DFT results

trigonal VCo2Si6 (space group P-3m1, no. 164); DFT (r2SCAN); volume 13.4 Å³ per atom
wurtzite CdTe (space group P63mc, no. 186); DFT (PBEsol); lowest optical phonon at the zone centre (negative if imaginary) 26.63 cm⁻¹
monoclinic InGaTe3 (space group C2/m, no. 12); DFT (PBEsol); volume 30.6 Å³ per atom
hexagonal GaSc5N6 (space group P-6m2, no. 187), +1.5% uniaxial strain along [0001]; DFT (PBEsol); volume 12.9 Å³ per atom